{"compound": "amorphous Si27Ge12Te61 oxide", "method": "r2SCAN with HSE06's shift", "remark": "a learned potential made the glass", "calculated Tauc gap [eV]": 3.86, "index of refraction (n) for 633 nm light": 1.928}
{"compound": "Al–Mg–O–N glass (29.7 at.% Al, 19 at.% Mg, 27.2 at.% O and 24.1 at.% N)", "method": "r2SCAN with HSE06's shift", "remark": "a learned potential made the glass", "calculated Tauc gap [eV]": 3.45, "index of refraction (n) for 633 nm light": 1.893}
{"compound": "amorphous La51Ti23Zr21Sr5 oxide", "method": "r2SCAN with HSE06's shift", "remark": "a learned potential made the glass", "calculated Tauc gap [eV]": 4.68, "index of refraction (n) for 633 nm light": 2.118}
{"compound": "Al–Sr–O–N glass (25.1 at.% Al, 21.4 at.% Sr, 42.2 at.% O and 11.2 at.% N)", "method": "r2SCAN with HSE06's shift", "remark": "a learned potential made the glass", "calculated Tauc gap [eV]": 3.80, "index of refraction (n) for 633 nm light": 1.813}
{"compound": "amorphous As29Ge27Si12Te32", "method": "r2SCAN with HSE06's shift", "remark": "a learned potential made the glass; this method failed a lab check: Tauc gap, between like materials", "calculated Tauc gap [eV]": 0.593}
{"compound": "amorphous Hf92La8 oxide", "method": "r2SCAN with HSE06's shift", "remark": "a learned potential made the glass", "calculated Tauc gap [eV]": 5.32, "index of refraction (n) for 633 nm light": 2.107}
{"compound": "AsTeSe glass (atomic ratio As:Te:Se = 40:31:29)", "method": "r2SCAN with HSE06's shift", "remark": "a learned potential made the glass; this method failed a lab check: Tauc gap, between like materials", "calculated Tauc gap [eV]": 0.992}
{"compound": "La–Lu–O–N glass (32.1 at.% La, 9.6 at.% Lu, 50.2 at.% O and 8.2 at.% N)", "method": "r2SCAN with HSE06's shift", "remark": "a learned potential made the glass", "calculated Tauc gap [eV]": 3.17, "index of refraction (n) for 633 nm light": 2.171}
{"compound": "Al–Te–O glass (7.3 at.% Al, 27.3 at.% Te and 65.5 at.% O)", "method": "r2SCAN with HSE06's shift", "remark": "a learned potential made the glass", "calculated Tauc gap [eV]": 3.59, "index of refraction (n) for 633 nm light": 2.087}
{"compound": "amorphous Al63B17Zr12Si8 oxynitride with 40% N", "method": "r2SCAN with HSE06's shift", "remark": "a learned potential made the glass", "calculated Tauc gap [eV]": 4.21, "index of refraction (n) for 633 nm light": 1.926}
{"compound": "Si–Al–Ge–O glass (24.4 at.% Si, 5.8 at.% Al, 4.1 at.% Ge and 65.7 at.% O)", "method": "r2SCAN with HSE06's shift", "remark": "a learned potential made the glass", "calculated Tauc gap [eV]": 5.79, "index of refraction (n) for 633 nm light": 1.489}
{"compound": "Ta–W–Ti–O glass (20.2 at.% Ta, 5.6 at.% W, 2.2 at.% Ti and 71.9 at.% O)", "method": "r2SCAN with HSE06's shift", "remark": "a learned potential made the glass", "calculated Tauc gap [eV]": 4.17, "index of refraction (n) for 633 nm light": 2.109}
{"compound": "Hf–La–Y–O glass (22.1 at.% Hf, 7.8 at.% La, 5.7 at.% Y and 64.4 at.% O)", "method": "r2SCAN with HSE06's shift", "remark": "a learned potential made the glass", "calculated Tauc gap [eV]": 5.49, "index of refraction (n) for 633 nm light": 2.067}
{"compound": "amorphous Si60Y40 oxynitride with 34% N", "method": "r2SCAN with HSE06's shift", "remark": "a learned potential made the glass", "calculated Tauc gap [eV]": 4.83, "index of refraction (n) for 633 nm light": 1.894}
{"compound": "GeSiTe glass (atomic ratio Ge:Si:Te = 33:37:30)", "method": "r2SCAN with HSE06's shift", "remark": "a learned potential made the glass; this method failed a lab check: Tauc gap, between like materials", "calculated Tauc gap [eV]": 0.688}
{"compound": "GeSbSe glass (atomic ratio Ge:Sb:Se = 10:22:68)", "method": "r2SCAN with HSE06's shift", "remark": "a learned potential made the glass; this method failed a lab check: Tauc gap, between like materials", "calculated Tauc gap [eV]": 1.46}